Formula & Space group & Method & Remark & Energy of mixing from K2AuBr4 and K2AuCl4 in the P4/mmm structure [meV/atom] \\
\hline
K2AuBr3Cl & No. 38 & optB88-vdW & doubtful: it includes the strain energy of another functional's geometry & -0.600 \\